| formula | symmetry | case | functional | remark | result |
|---|---|---|---|---|---|
| Ba2ZrTiO6 | Fm-3m, No. 225 | zirconium-site niobium (Nb_{Zr}), substitution level 1/4 | HSE06 | doubtful | total spin magnetic moment of the cell 0.500 μB; maximum local spin moment 0.094 μB |
| Co2Ni3As2 | - | (010)-oriented slab, thickness ≈ 11 Å, indices referred to the ordered cell | PBEsol | - | lattice constant a 5.153 Å; b-axis length 5.595 Å; mean nearest-neighbour (NN) spacing 2.289 Å; out-of-plane distance between the outermost atoms 10.29 Å |
| C15 TaV2 | - | vanadium-site silver (Ag_{V}), substitution level 1/16 | OFR2 | doubtful: it includes the strain energy of another functional's geometry | substitutional energy 0.65 eV |
| Ni10As2Te3Se | Amm2 | - | r²SCAN+D3(BJ) | - | mass density 8.024 g cm⁻³; mean nearest-neighbour (NN) spacing 2.418 Å; lattice constant a 5.211 Å; b-axis length 5.209 Å; unit-cell edge length c 18.28 Å; mean Te–neighbor distance (4 nearest neighbors) 2.482 Å |
| Ba2SrCl6 | Immm, No. 71 | (100)-oriented surface, film 10.1 angstroms in thickness | MS-PBEl | doubtful: it includes the strain energy of another functional's geometry | γ_surf 0.20 J/m^2 |
| TiRhCuSn | F-43m, No. 216 | - | PET-OMat-S (machine-learned potential) | without LO-TO splitting | highest phonon wavenumber at q = 0 (without LO–TO splitting) 205 1/cm |
| KZnSb | P-6m2, No. 187 | (11-20)-oriented surface, film 11.2 angstroms in thickness | LDA | - | IP 3.81 eV |
| Ti3Nb2 | I4/mmm, No. 139 | (001)-oriented surface, film 14.5 angstroms in thickness | r²SCAN+D3(BJ) | - | work function 3.36 eV |
| Ti3TaRu2 | P4/mmm, No. 123 | tantalum-site molybdenum (Mo_{Ta}), substitution level 1/4 | PBEsol | - | substitutional energy 0.05 eV |
| SrTiO3 | Amm2 | - | PBEsol | doubtful | b-axis length 5.513 Å; unit-cell edge length c 5.516 Å |
| YMn6Ge6 | P6/mmm, No. 191 | (10-11)-oriented surface, film 7.7 angstroms in thickness | r²SCAN | - | work function 4.40 eV |
| Ru4Ir4Ni | I4/mmm, No. 139 | - | LDA | - | theoretical bandgap 0.00 eV |
| SnAg | P63/mmc | - | r²SCAN-L | - | theoretical bandgap 0.00 eV |
| Hf2IrAl3 | P63/mmc, No. 194 | iridium-site platinum (Pt_{Ir}), substitution level 1/6 | HSE06 | - | DOS near EF (about ±0.4 eV) 0.586 states/eV per atom |
| K4MnCl6 | Im-3m, No. 229 | chlorine-site iodine (I_{Cl}), substitution level 1/18 | r²SCAN | - | lattice constant a 8.914 Å; mean separation between the doped site and its nearest neighbour (NN) 2.890 Å; volume change per atom 1.130 % |
| RuB | Immm, No. 71 | - | PBEsol+DMFT | - | maximum long-time d-shell magnetic moment in the paramagnetic phase 0.043 μB; instantaneous d-shell moment (maximum over sites) 1.512 μB; quasiparticle mass enhancement factor m*/mb 1.141 |